First-principles data

[SevenNet-0 (machine-learned potential)] V3NbO10 (space group P1, No. 1): transverse wave speed c_T in a polycrystalline solid = 1.636 km/s, θ_D^el = 199.6 K
[BLYP] HgMgTe2 (space group Pmn2_1, No. 31): lowest optical phonon frequency at Γ (imaginary shown as negative) = 19.49 cm-1